Computed values

formula, space group, system, functional, result, observed
rutile SnO2, -, +1.5% axial strain in the [001] direction, PBE0@PBE, calculated minimum direct energy gap 3.367 eV, SnO2 (P42/mnm): band gap = 3.7 eV (n-type)
HgRu3C, Pm-3m, -, PBE, degree of spin polarisation around E_F -26.89 %; G_Hill 105.3 GPa; VRH Young's modulus 274.2 GPa; stiffness matrix element C11 433.4 GPa; stiffness matrix element C12 129.8 GPa; stiffness matrix element C44 82.12 GPa, -
body-centered cubic Nb, -, -, PBEsol, B_0 184 GPa, "bulk modulus = 170.2 GPa (298 K, isothermal)"
WSSe, -, "nanosheet, uniaxially strained in-plane by +1%, normal to a shortest lattice vector", Stillinger-Weber (force field), min. optical phonon freq. at Γ (imag. as negative) 126.1 1/cm, -
Sn3RhLa, I4mm, -, optB88-vdW, ΔH_f -0.65 eV per atom, -
ordered Zr0.5Ti0.5S2, P-3m1, -, LDA, ΔH_f -1.54 eV per atom, -
AgSbSe2, P3m1, -, PBEsol, ΔH_f -0.05 eV per atom, "AgSbSe2 (Fm-3m): formation enthalpy = -91 kJ/mol (298 K, EMF)"
rutile TiO2, P4_2/mnm, pressurized to 2.5 GPa, PBE, calculated bandgap energy 1.83 eV, "TiO2 (rutile, P42/mnm) at ambient pressure: band gap = 3.0 eV (bulk)"